At the DFT-LDA level, Rb2PdF6 (space group Fm-3m) shows an E_form of -2.4 eV/atom.